Within r²SCAN, HfO2 in P42/nmc (at 2.5 GPa) is found to have a computed E_g (direct) of 5.382 eV. As measured, HfO2 (phase not stated) at ambient pressure has a smallest direct gap of 5.9 eV.

Within GGA-PBEsol, RhKF₆ in R3̄, no. 148 is found to have a ΔH_f of -1.86 eV per atom.

Within LDA, Al4PAs3 in Pmm2 (-1.5% uniaxial strain along [001]) is found to have an E_strain of 1.164 meV per atom and an axial stress under uniaxial loading (tensile positive) of -1.107 GPa.

CdAgKSe₂ in P2/c, no. 13 was studied in LDA (remark: doubtful: it includes the strain energy of another functional's geometry), where its ΔH_f equals -0.57 eV per atom.

NbRb₂SeBr₃F₂ in Fmm2, no. 42 was studied in GGA-PBEsol (remark: without LO-TO splitting), where its maximum zone-center phonon frequency (no LO-TO splitting) equals 610 cm-1.

CuCa₂O₂Br in R3̄m, no. 166 was studied in HSE, where its computed E_g (direct) equals 4.297 eV.

InCuSO in C2/m, no. 12 was studied in TM, where its ΔH_f equals -0.74 eV per atom.

Within HSE, InAg in Amm2, no. 38 is found to have an average volume per atom of 22.4 Å^3/atom.

Lu₂Ba₂O₅ in Ima2, no. 46 was studied in MACE-MPA-0 (machine-learned potential), where its Voigt–Reuss–Hill shear modulus equals 44.01 GPa, its VRH Young's modulus equals 114.2 GPa, its Poisson's ratio from the Hill-averaged bulk and shear moduli equals 0.298, its longitudinal acoustic velocity (polycrystalline average) equals 4.617 km/s, its aggregate shear-wave velocity V_S equals 2.478 km/s and its θ_D from the mean sound velocity equals 313.5 K.

TiHfN₂ in I4₁/amd, no. 141 (lattice parameters set to HfZrN₂ values) was studied in r2SCAN+rVV10, where its density of states N(E) averaged over approximately E_F ± 0.2 eV equals 0.426 states/eV per atom.

AlNiCo₂ in P4/mmm, no. 123 was studied in PBEsol+SOC, where its computed VBM–CBM gap equals 0.00 eV.

Within r2SCAN+rVV10, MoHfSe₂Te₂ in P6̄m2, no. 187 (lattice parameters set to TiMoSe₂Te₂ values) (remark: without LO-TO splitting) is found to have a maximum zone-center phonon frequency (no LO-TO splitting) of 329 cm-1.

PbBaI in R3̄m, no. 166 was studied in r2SCAN+D3(BJ), where its lowest zone-center optical phonon frequency (negative if imaginary) equals 36.36 cm-1.

Within HSE, AlBP₂ in P3m1, no. 156 (+2% uniaxial strain parallel to [112̄0]) is found to have a computed E_g (direct) of 1.912 eV.

InGeTe2 in R-3m was studied in GGA-PBEsol, where its density of states N(E) averaged over approximately E_F ± 0.2 eV equals 0.413 states/eV per atom and its mean carrier speed at the Fermi energy equals 7.501 10⁵ m/s.

Au₄PtNi₃ in R3̄m, no. 166 was studied in GGA-PBEsol, where its Poisson's ratio from the Hill-averaged bulk and shear moduli equals 0.369, its longitudinal acoustic velocity (polycrystalline average) equals 4.095 km/s, its aggregate shear-wave velocity V_S equals 1.866 km/s and its θ_D from the mean sound velocity equals 256.8 K.